DFT results

- CoSc7Cl12 (R-3, #148): DFT (r2SCAN) volume 23.4 Å³/atom